First-principles data

YFeBN in No. 129 by r2SCAN meta-GGA => N 2p electron count per atom (filled states) 4.1, band center ε_2p − EF of occupied N states -4.59 eV
La2VPt3Ge4 in No. 115 by r2SCAN meta-GGA => Pt 5d electron count per atom (filled states) 8.9, band center ε_5d − EF of occupied Pt states -3.91 eV, Ge 4s electron count per atom (filled states) 1.4, band center ε_4s − EF of occupied Ge states -9.02 eV, Ge 4p electron count per atom (filled states) 2.9, band center ε_4p − EF of occupied Ge states -3.44 eV
Sr8Pt2Au3 in No. 65 by r2SCAN meta-GGA => Pt 5d electron count per atom (filled states) 9.6, band center ε_5d − EF of occupied Pt states -2.87 eV, Au 5d electron count per atom (filled states) 9.9, band center ε_5d − EF of occupied Au states -4.79 eV
Sc5PdIn4 in No. 123 by r2SCAN meta-GGA => Sc 3d electron count per atom (filled states) 1.8, band center ε_3d − EF of occupied Sc states -1.70 eV, Pd 4d electron count per atom (filled states) 9.3, band center ε_4d − EF of occupied Pd states -3.84 eV, In 5s electron count per atom (filled states) 1.2, band center ε_5s − EF of occupied In states -5.91 eV